DFT results

Crystal & Symmetry & System & Method & Formation energy [eV] \\
\hline
monoclinic Pt2Sb3Sn & Pm, no. 6 & neutral missing Pt atom (V_Pt) (next to 5 Sb and 1 Sn), supercell size: 24 atoms, reference: pure elements & DFT (PBEsol) & 2.86 \\